First-principles data

| Formula | Symmetry | Functional | Result |
|---|---|---|---|
| cubic RuBiK₂O₆ | Fm3̄m | SevenNet-0 (machine-learned potential) | bulk elastic modulus 95 GPa |
| CaFe2Si2 | Fmmm | PBEsol | magnetic moment 0.27 μB/atom |